Computed values

Crystal, System, Theory, Remark, Result
"bare tetragonal SrTiO3(001), SrO-ended", "ordered monolayer of the phosphonic acid C4H11O3P (R-PO(OH)2 → RPO3H* + H*, R = butyl, H* on a surface anion)", r2SCAN+rVV10 on rev-vdW-DF2 geometries, "not checked against measurements; a small difference, which magnifies errors; at one density or more, protons moved, so the layer isn't quite the equation's product; at one density or more, includes a rearrangement of the surface", differential reaction energy per molecule from 2.20 to 3.30 molecules/nm² (negative = favorable) -2.4 eV
reaction Pt(acac)2(g) + 2 AlH3(N(CH3)3)(g) → Pt(s) + 2 AlH2(acac)(g) + 2 N(CH3)3(g) + H2(g), acac: acetylacetonate, RPBE//rev-vdW-DF2, "this method missed its lab check, putting depositions too far uphill", "electronic contribution to the reaction energy -3.81 eV; ΔG_rxn (200 °C, each gas at 1 bar) -5.36 eV; ΔG_rxn (300 °C, each gas at 1 bar) -5.65 eV; ΔG_rxn (400 °C, each gas at 1 bar) -5.94 eV"
zincblende ZnS(110) surface with one H2S adsorbed per surface Zn atom and 1/3 of the molecules dissociated to SH + H, "band of the wag of SH2 bonded to Zn (the lower in wavenumber of 2 such; 2 modes per cell) at the reacting site before the step S-H* + SiMe3(NMe2) → S-SiMe3* + HNMe2, slab model with a cell area of 1.2 nm²", rev-vdW-DF2, not checked against measurements, IR band intensity per simulation cell (electric field along the surface normal) 1.9 km/mol
elementary step Si2H6* → SiH3SiH2* + H* on tetragonal MoSi2(112) (Si termination) with C6H6 pre-adsorbed at 1.8 per nm², periodic surface cell of 1.65 square nanometres, r2SCAN+rVV10//rev-vdW-DF2, the same calculation in rev-vdW-DF2 missed its lab check on clean surfaces' barriers; DFT didn't follow the whole path, activation barrier relative to the adsorbed reactant 0.40 eV; transition-state energy relative to the gas-phase reactant -0.08 eV
wurtzite-structure GaN with 8.33% of its cation sites occupied by Cr, "0 GPa, Ga44Cr4N48 quasirandom supercell, single configuration", r2SCAN+rVV10, "the gap is narrow, which makes responses unsure", "mean Z*_⊥(Ga), perpendicular to c 2.67 e; average Born effective charge of Ga, ∥ c 2.81 e; mean Z*_⊥(Cr), perpendicular to c 2.38 e; average Born effective charge of Cr, ∥ c 2.24 e; mean Z*_⊥(N), perpendicular to c -2.64 e; average Born effective charge of N, ∥ c -2.76 e"
zinc telluride, "Sb-on-Zn substitution, net charge +1 e", HSE, "from a small supercell, whose images affect the defect strongly", radial distance R of the 4 nearest Te atoms from Sb 2.93 Å; k_stretch(Sb–Te) for the 4 nearest Te atoms 3.8 eV/Å²
a bilayer of GaSe-type In2SeTe (Te-In-In-Se from the bottom) on GaSe-type In2SeTe (Se-In-In-Te from the bottom) sliding from AbbA BaaB to AbbA CbbC stacking, "sites lettered from the bottom, anions in capitals", rev-vdW-DF2, not checked against measurements, lattice constant (fixed at the monolayer value) 4.183 Å
the reactant complex of the gas-phase oxidative addition Ru(CH2CHCH2)2 + NH3 → RuH(CH2CHCH2)2(NH2), singlet, ωB97X-D3(BJ), -, N–H distance (bond broken in the reaction) 1.02 Å; Mayer bond order of the reaction's scissile N–H bond 0.97; r(Ru–N) for the bond made in the reaction 2.20 Å; Mayer bond order of the Ru–N bond formed in the reaction 0.32; r(Ru–H) for the bond made in the reaction 2.68 Å; Mayer bond order of the Ru–H bond formed in the reaction 0.00
N at the O site near the GaN(0001) interface with Al2O3 on top, "1.1 Å deep in a-Al2O3 on N-face GaN (000-1), interface 2, 3 Al neighbours", r²SCAN, one site in one model; the same calculation in HSE06 missed its lab check, U_eff = E(q+1) + E(q−1) − 2E(q) at q = 0 1.54 eV
reaction Ni(iPr-amd)2* → Ni(iPr-amd)* + iPr-amd* on Al/Ni-terminated NiAl(110) precovered with 21.9 Ni per nm², "1.64 nm² cell, iPr-amd: N,N'-diisopropylacetamidinate", RPBE//rev-vdW-DF2, "the barrier may be far too high, as the path may not begin at the reactant's lowest pose; the surface itself rearranges; may include the slab's own magnetism; the program warned about an electronic state", transition-state energy relative to the gas-phase reactant -0.68 eV
As substituting for Se in free-standing monolayer GaSe, -, HSE, not checked against measurements, neutral formation energy referenced to solid As and solid Se 1.85 eV
gallium(III) phosphide, "Cd-on-Ga substitution paired with an O-on-P substitution, charge -1, spin 1/2, about C3v symmetry, nucleus: Ga with 4 P at 2.36 to 2.37 Å, 7.9 Å from the atom with the most spin, mean of 6 alike", HSE, this charge is never the stable one; probably depends on the cell's size, spin density integrated over the atom's Voronoi cell 0.005 electrons; s contribution to the site's PAW-sphere spin magnetisation 0.002 electrons; local p-channel spin population (PAW-sphere projection) 0.002 electrons
tungsten disilicide, "step along [1-11] on the (110) surface, C11b structure, unreconstructed single-layer step from the (4 3 -1) vicinal with 13.7 Å terraces, PBEsol lowest-energy edge termination at midway chemical potentials, least-coordinated atom Si (5 neighbours), stoichiometric", GGA-PBEsol, such dipoles came out smaller than the few measured ones, electric dipole moment of one repeat length of step (positive for work function change ΔΦ < 0) -0.159 D
neutral complex [ZnBr2(H2O)2] in water, "tetrahedral, S = 0", ωB97M-V/SMD//B3LYP-D4 with no outer waters, -, highest occupied molecular orbital (HOMO) energy -9.629 eV; lowest unoccupied MO energy (orbital may be spatially diffuse) 0.658 eV; solvation free energy (continuum model) -141.7 kJ/mol; dipole magnitude 13.80 D
c-[CCH(O)CH2CH2CCHCH2CH2]* + O* → c-[CCCH2CH2CCH(O)CH2CH2]* + OH* on Ir(100), -, optB88-vdW//rev-vdW-DF2, the same calculation in rev-vdW-DF2 missed its lab check, energy barrier measured from the isolated adsorbed reactants 1.16 eV
"Si-O bond hydrolysis of SiF3-OGe(OH)3 (model of SiGe oxide) in water, aided by H3PO4", "3 extra explicit H2O, [etchant] = 1 M, associative pathway", ωB97M-V/C-PCM//B3LYP-D4, this method missed its lab check, Gibbs energy ΔG of the post-reactive complex relative to the reactants at infinite separation (25 °C) 25.5 kJ/mol